DFT results

Q: What does LAK on r2SCAN geometries give for an O atom (bonded to 3 In and 1 Zn; 2.61 Å from the defect) at an O vacancy (charge 0; the missing O was bonded to 2 In and 1 Ga; nearest metals In at 1.5 Å, Ga at 1.7 Å, In at 2.5 Å, Zn at 3.2 Å and In at 3.5 Å) in low-density a-InGaZnO₄ (ρ = 5.53 g/cm³) (remark: such values missed their lab check; a learned potential made the glass; the sign means little, as η is near 1)?
A: The quadrupole coupling C_Q of ¹⁷O is 2.90 MHz.